Computed values

Calculations on AlB2-type NbB2 (space group P6/mmm) with GGA-PBEsol yield a bulk modulus of 303 GPa.
With GGA-PBE, we obtain for ordered AlAs₀.₅Sb₀.₅ (space group P-4m2) (+1.5% equibiaxial strain in (001)) a mh* (harmonic average over directions) of 0.176 m₀.